Calculated properties

| formula | space group | case | theory | remark | result |
|---|---|---|---|---|---|
| NbLaBa2O6 | C2/m | N_O, on the 8j site with fractional coordinates 0.04, 0.27, 0.32 | r2SCAN with HSE06 band edges | further charges may be stable | emission width at 300 K (electron capture at charge 0) 0.69 eV |
| Ga2InBa5 | I4/mcm | (101) face, Ba-terminated, with In beneath | r²SCAN | - | work function 2.42 eV |
| Y3Ag2Au | P4/mmm | (001) surface, ending in Y over Ag | r²SCAN | - | work function 3.34 eV |
| HgAg2GeS4 | I-42m | Vac_Hg, under the most favorable growth conditions for the defect | r2SCAN with HSE06 band edges | further charges may be stable | formation energy with Fermi level at valence band top (charge +2) 1.29 eV; formation energy with Fermi level at valence band top (charge 0) 1.63 eV; formation energy with Fermi level at valence band top (charge -1) 2.25 eV; formation energy with Fermi level at valence band top (charge -2) 2.55 eV |
| SnCuF6 | P-1 | (010) face, F-terminated, with 2 F beneath, from the bulk band edges | HSE06 | - | electron affinity 5.80 eV |
| TiFe4Sn | F-43m | (111) surface, ending in 3 Fe over Ti | r²SCAN | - | work function 4.32 eV |
| Al16Rh7Sc6 | Fm-3m | Al_i diffusion, path: the easiest | r2SCAN on a learned potential's paths | - | migration barrier 5.40 eV |
| ZnP2 | Pna21 | (110) face, Zn-terminated, with ZnP2 beneath, from the bulk band edges | HSE06 | - | electron affinity 3.24 eV |
| Sb2S3 | C2/m | S_Sb, lattice site 4i, frac. coords [0.13, 0, 0.49] | r2SCAN+rVV10 with HSE06 band edges | - | transition level above valence band (+1/-1) 0.61 eV; transition level below conduction band (+1/-1) 1.00 eV |
| SbS2 | C2/m | - | r2SCAN+rVV10 | - | computed least direct gap with spin-orbit coupling 0.90 eV |
| HfCa6O8 | Fm-3m | (210) face, O-terminated, with 2 Ca (out of Ca2HfO2) and O beneath, from the bulk band edges | r²SCAN | - | electron affinity 0.08 eV |
| alpha-Bi2O3 | - | - | r²SCAN | - | nearest neighbours (Bi–O) 2.12 Å |
| ZnAlAsS | R3m | Pm on Zn's site, in the growth that favours it most | r2SCAN with HSE06 band edges | further charges may be stable | formation energy with Fermi level at valence band top (charge +1) 0.58 eV; formation energy with Fermi level at valence band top (charge -1) 4.86 eV; formation energy with Fermi level at valence band top (charge -2) 7.68 eV |
| CaF2 | Fm-3m | La on Ca's site | HSE06 | shallow levels aren't counted | highest stable charge 1 e |
| Hg2Ge2AsP3 | C2 | V on Ge's site, in the growth that favours it most | r2SCAN with HSE06 band edges | - | formation energy with Fermi level in mid gap 1.80 eV |
| ZrHfO4 | Pc | O_i-O_i, modeled as an ordered alloy | HSE06 | the host may rearrange around O_i–O_i(+4); O_i–O_i(+4) may not be converged | metastable transition level above valence band (+4/+3) 1.18 eV; metastable transition level below conduction band (+4/+3) 4.41 eV |